First-principles data

Crystal  Symmetry  Theory  Result  experimental value
SnPtLi2  F-43m  r2SCAN meta-GGA  ρ_calc 8.68 g/cm^3; cohesive energy of the solid 3.71 eV/atom; density of states at the Fermi level 0.32 per eV per atom  -
BiAuW2O8  C2/c  r2SCAN meta-GGA  ρ_calc 8.88 g/cm^3; formation energy with respect to competing phases 88 meV atom⁻¹; cohesive energy of the solid 5.47 eV/atom  -
AuBO3  P63/mmc  r2SCAN+rVV10  ρ_calc 7.82 g/cm^3; formation energy with respect to competing phases 13 meV atom⁻¹; cohesive energy of the solid 5.10 eV/atom  -
Th3AsO5  C2/m  r2SCAN+rVV10  ρ_calc 9.81 g/cm^3; cohesive energy of the solid 7.77 eV/atom  -
Al4FePr2Si2  I4/mmm  r2SCAN meta-GGA  ρ_calc 4.74 g/cm^3; formation energy with respect to competing phases 79 meV atom⁻¹; density of states at the Fermi level 0.42 per eV per atom  -
GaTlSiTe4  I-4  r2SCAN meta-GGA  ρ_calc 5.39 g/cm^3; formation energy with respect to competing phases 36 meV atom⁻¹; cohesive energy of the solid 2.94 eV/atom  -
CaCuBi  P63/mmc  DFT (PBE)  ρ_calc 6.81 g/cm^3; formation energy with respect to competing phases 43 meV atom⁻¹; cohesive energy of the solid 3.14 eV/atom; density of states at the Fermi level 0.06 per eV per atom  -
Sn2Ni2Er  P21/m  r2SCAN meta-GGA  ρ_calc 9.20 g/cm^3; formation energy with respect to competing phases 37 meV atom⁻¹; density of states at the Fermi level 0.47 per eV per atom  -
LiIO2Cl2  Cmcm  r2SCAN meta-GGA  ρ_calc 3.51 g/cm^3; formation energy with respect to competing phases 19 meV atom⁻¹; cohesive energy of the solid 2.69 eV/atom  -
Cs2PdCl4  P4/mmm  r2SCAN+rVV10  ρ_calc 3.39 g/cm^3; formation energy with respect to competing phases 1 meV atom⁻¹; cohesive energy of the solid 3.30 eV/atom  density 3.39 g/cm³ (tetragonal)
LuY2Pt  P21/c  r2SCAN meta-GGA  ρ_calc 8.41 g/cm^3; formation energy with respect to competing phases 20 meV atom⁻¹; cohesive energy of the solid 5.33 eV/atom; density of states at the Fermi level 0.91 per eV per atom  -
ZnPbNa2O4  I-4  r2SCAN+rVV10  ρ_calc 5.64 g/cm^3; formation energy with respect to competing phases 128 meV atom⁻¹; cohesive energy of the solid 3.75 eV/atom  -